formula & space group & theory & mean Bader basin volume (Pd) [Å³] & mean Bader basin volume (P) [Å³] & mean Bader basin volume (O) [Å³] \\
\hline
PdP3O9 & Cc & r²SCAN & 12.3 & 2.9 & 15.4 \\